DFT results

Calculations on interstitial H (charge 0; as H on metal; nearest metals Zn at 1.8 Å, In at 2.2 Å, In at 3.0 Å, Zn at 3.1 Å and Zn at 3.3 Å) in amorphous InGaZnO4 of low density (5.53 g/cm³) with HSE06 on r²SCAN geometries (remark: not checked against measurements; a learned potential made the glass; the structure isn't a minimum in HSE06; this form is never the stable one in HSE06) yield an rms width of the whole ESR spectrum from In, Ga and H hyperfine coupling of 26.1 mT, a standard deviation of the full EPR spectrum due to In, Ga and H hyperfine splittings excluding the largest-contributing nucleus of 19.0 mT and a spin delocalization (participation ratio, fraction of the ~170-atom cell) of 0.024.
Calculations on an O vacancy holding one H (charge 0; as H on metal; the missing O was bonded to 3 In; nearest metals In at 1.7 Å, Zn at 2.4 Å, In at 2.5 Å, Zn at 2.5 Å and Zn at 3.2 Å) in non-crystalline In-Zn oxide of metal composition In:Zn = 2:1 with LAK on r²SCAN geometries (remark: not checked against measurements; a learned potential made the glass; the structure isn't a minimum in HSE06; it may ionize in a larger cell; this form is never the stable one in HSE06) yield an rms width of the whole ESR spectrum from In, Ga and H hyperfine coupling of 368.5 mT, a standard deviation of the full EPR spectrum due to In, Ga and H hyperfine splittings excluding the largest-contributing nucleus of 18.0 mT and a spin delocalization (participation ratio, fraction of the ~170-atom cell) of 0.038.
With r²SCAN, we obtain for interstitial H (charge 0; as unbonded H; nearest metals Zn at 2.3 Å, Ga at 2.5 Å, Zn at 2.7 Å, Ga at 2.7 Å and In at 2.7 Å) in a-InGaZnO (In:Ga:Zn = 1:2:1) (remark: not checked against measurements; a learned potential made the glass; this form is never the stable one in HSE06) an rms width of the whole ESR spectrum from In, Ga and H hyperfine coupling of 28.3 mT, a standard deviation of the full EPR spectrum due to In, Ga and H hyperfine splittings excluding the largest-contributing nucleus of 17.2 mT and a spin delocalization (participation ratio, fraction of the ~170-atom cell) of 0.020.
Calculations on an O vacancy (charge +1; the missing O was bonded to 3 Ga; nearest metals Ga at 1.9 Å, Ga at 2.2 Å, Ga at 2.6 Å, Ga at 2.7 Å and Ga at 2.9 Å) in Ga$_2$O$_3$ in the amorphous state with r²SCAN (remark: not checked against measurements; a learned potential made the glass; this form is never the stable one in HSE06) yield an rms width of the whole ESR spectrum from In, Ga and H hyperfine coupling of 118.0 mT, a standard deviation of the full EPR spectrum due to In, Ga and H hyperfine splittings excluding the largest-contributing nucleus of 7.5 mT and a spin delocalization (participation ratio, fraction of the ~180-atom cell) of 0.026.
With HSE06 on r²SCAN geometries, we obtain for an O vacancy (charge +1; the missing O was bonded to 2 Ga and 1 Zn; nearest metals Ga at 1.5 Å, Ga at 2.0 Å, Zn at 2.1 Å, Ga at 3.3 Å and Ga at 3.4 Å) in non-crystalline Ga-Zn oxide of metal composition Ga:Zn = 1:1 (remark: not checked against measurements; a learned potential made the glass; this form is never the stable one in HSE06) an rms width of the whole ESR spectrum from In, Ga and H hyperfine coupling of 58.5 mT, a standard deviation of the full EPR spectrum due to In, Ga and H hyperfine splittings excluding the largest-contributing nucleus of 2.1 mT and a spin delocalization (participation ratio, fraction of the ~160-atom cell) of 0.040.
Calculations on an O vacancy (charge +1; the missing O was bonded to 4 Zn; nearest metals Zn at 1.8 Å, Zn at 2.1 Å, Zn at 2.7 Å, Zn at 2.8 Å and Ga at 3.5 Å) in a-InGaZnO (In:Ga:Zn = 1:3:6) with LAK on r²SCAN geometries (remark: not checked against measurements; a learned potential made the glass; this form is never the stable one in HSE06) yield an rms width of the whole ESR spectrum from In, Ga and H hyperfine coupling of 11.3 mT, a standard deviation of the full EPR spectrum due to In, Ga and H hyperfine splittings excluding the largest-contributing nucleus of 4.6 mT and a spin delocalization (participation ratio, fraction of the ~150-atom cell) of 0.054.
With r²SCAN, we obtain for an O vacancy holding one H (charge 0; as H on metal; the missing O was bonded to 2 Ga and 1 Zn; nearest metals Ga at 1.9 Å, Zn at 1.9 Å, Ga at 2.5 Å, Ga at 3.2 Å and In at 3.4 Å) in a-InGaZnO (In:Ga:Zn = 1:3:2) (remark: not checked against measurements; a learned potential made the glass; this form is never the stable one in HSE06) an rms width of the whole ESR spectrum from In, Ga and H hyperfine coupling of 211.3 mT, a standard deviation of the full EPR spectrum due to In, Ga and H hyperfine splittings excluding the largest-contributing nucleus of 43.1 mT and a spin delocalization (participation ratio, fraction of the ~170-atom cell) of 0.051.
Calculations on an O vacancy (charge +1; the missing O was bonded to 1 In and 3 Zn; nearest metals Zn at 1.6 Å, In at 2.1 Å, Zn at 2.1 Å, Zn at 2.5 Å and Zn at 3.1 Å) in amorphous In-Zn oxide (In:Zn = 1:3) with LAK on r²SCAN geometries (remark: not checked against measurements; a learned potential made the glass; it may ionize in a larger cell; this form is never the stable one in HSE06) yield an rms width of the whole ESR spectrum from In, Ga and H hyperfine coupling of 24.6 mT, a standard deviation of the full EPR spectrum due to In, Ga and H hyperfine splittings excluding the largest-contributing nucleus of 14.4 mT and a spin delocalization (participation ratio, fraction of the ~150-atom cell) of 0.089.
Calculations on an O vacancy (charge +1; the missing O was bonded to 1 In and 2 Ga; nearest metals Ga at 1.8 Å, In at 2.0 Å, Ga at 2.5 Å, Ga at 3.4 Å and Ga at 3.5 Å) in non-crystalline In-Ga oxide of metal composition In:Ga = 1:5 with r²SCAN (remark: not checked against measurements; a learned potential made the glass) yield an rms width of the whole ESR spectrum from In, Ga and H hyperfine coupling of 392.3 mT, a standard deviation of the full EPR spectrum due to In, Ga and H hyperfine splittings excluding the largest-contributing nucleus of 25.0 mT and a spin delocalization (participation ratio, fraction of the ~180-atom cell) of 0.042.
With HSE06 on r²SCAN geometries, we obtain for an O vacancy (charge +1; the missing O was bonded to 1 In and 2 Zn; nearest metals Zn at 1.9 Å, In at 2.0 Å, Zn at 2.9 Å, Zn at 3.3 Å and Zn at 3.4 Å) in non-crystalline In-Zn oxide of metal composition In:Zn = 1:2 (remark: not checked against measurements; a learned potential made the glass; it may ionize in a larger cell; this form is never the stable one in HSE06) an rms width of the whole ESR spectrum from In, Ga and H hyperfine coupling of 286.7 mT, a standard deviation of the full EPR spectrum due to In, Ga and H hyperfine splittings excluding the largest-contributing nucleus of 8.1 mT and a spin delocalization (participation ratio, fraction of the ~160-atom cell) of 0.049.
Calculations on an O vacancy holding one H (charge 0; as H on metal; the missing O was bonded to 2 In, 1 Ga and 1 Zn; nearest metals Zn at 2.1 Å, In at 2.2 Å, In at 2.2 Å, Ga at 2.2 Å and Zn at 3.4 Å) in amorphous In-Ga-Zn oxide (In:Ga:Zn = 2:1:3) with LAK on r²SCAN geometries (remark: not checked against measurements; a learned potential made the glass; this form is never the stable one in HSE06) yield an rms width of the whole ESR spectrum from In, Ga and H hyperfine coupling of 140.8 mT, a standard deviation of the full EPR spectrum due to In, Ga and H hyperfine splittings excluding the largest-contributing nucleus of 40.7 mT and a spin delocalization (participation ratio, fraction of the ~160-atom cell) of 0.058.
Calculations on an O vacancy (charge +1; the missing O was bonded to 2 In and 1 Ga; nearest metals Ga at 1.8 Å, In at 2.2 Å, In at 2.2 Å, Ga at 3.3 Å and Ga at 3.5 Å) in a-InGaZnO (In:Ga:Zn = 1:1:2) with HSE06 on r²SCAN geometries (remark: not checked against measurements; a learned potential made the glass; it may ionize in a larger cell; this form is never the stable one in HSE06) yield an rms width of the whole ESR spectrum from In, Ga and H hyperfine coupling of 117.5 mT, a standard deviation of the full EPR spectrum due to In, Ga and H hyperfine splittings excluding the largest-contributing nucleus of 58.9 mT and a spin delocalization (participation ratio, fraction of the ~160-atom cell) of 0.073.
With HSE06 on r²SCAN geometries, we obtain for an O vacancy holding one H (charge 0; as H on metal; the missing O was bonded to 3 Ga; nearest metals Ga at 1.6 Å, Ga at 1.8 Å, Ga at 2.3 Å, Ga at 3.4 Å and Ga at 3.5 Å) in amorphous Ga-Zn oxide (Ga:Zn = 5:1) (remark: not checked against measurements; a learned potential made the glass; this form is never the stable one in HSE06) an rms width of the whole ESR spectrum from In, Ga and H hyperfine coupling of 162.6 mT, a standard deviation of the full EPR spectrum due to In, Ga and H hyperfine splittings excluding the largest-contributing nucleus of 9.1 mT and a spin delocalization (participation ratio, fraction of the ~170-atom cell) of 0.019.
Calculations on an O vacancy holding one H (charge 0; as H on metal; the missing O was bonded to 2 In and 2 Zn; nearest metals In at 1.9 Å, In at 2.2 Å, Zn at 2.3 Å, Zn at 2.5 Å and In at 3.5 Å) in amorphous In-Ga-Zn oxide (In:Ga:Zn = 1:1:4) with r²SCAN (remark: not checked against measurements; a learned potential made the glass; it may ionize in a larger cell; this form is never the stable one in HSE06) yield an rms width of the whole ESR spectrum from In, Ga and H hyperfine coupling of 261.9 mT, a standard deviation of the full EPR spectrum due to In, Ga and H hyperfine splittings excluding the largest-contributing nucleus of 101.5 mT and a spin delocalization (participation ratio, fraction of the ~160-atom cell) of 0.059.
With HSE06 on r²SCAN geometries, we obtain for an O vacancy (charge +1; the missing O was bonded to 4 In; nearest metals In at 1.9 Å, In at 2.2 Å, In at 2.7 Å, In at 2.7 Å and Zn at 3.1 Å) in non-crystalline In-Zn oxide of metal composition In:Zn = 1:1 (remark: not checked against measurements; a learned potential made the glass; it may ionize in a larger cell; this form is never the stable one in HSE06) an rms width of the whole ESR spectrum from In, Ga and H hyperfine coupling of 411.1 mT, a standard deviation of the full EPR spectrum due to In, Ga and H hyperfine splittings excluding the largest-contributing nucleus of 51.3 mT and a spin delocalization (participation ratio, fraction of the ~160-atom cell) of 0.050.
With HSE06 on r²SCAN geometries, we obtain for an O vacancy holding one H (charge 0; as H on metal; the missing O was bonded to 2 Ga and 1 Zn; nearest metals Ga at 1.6 Å, Ga at 1.8 Å, Zn at 2.1 Å, Ga at 3.2 Å and Ga at 3.3 Å) in non-crystalline Ga-Zn oxide of metal composition Ga:Zn = 2:1 (remark: not checked against measurements; a learned potential made the glass; this form is never the stable one in HSE06) an rms width of the whole ESR spectrum from In, Ga and H hyperfine coupling of 53.4 mT, a standard deviation of the full EPR spectrum due to In, Ga and H hyperfine splittings excluding the largest-contributing nucleus of 32.3 mT and a spin delocalization (participation ratio, fraction of the ~170-atom cell) of 0.043.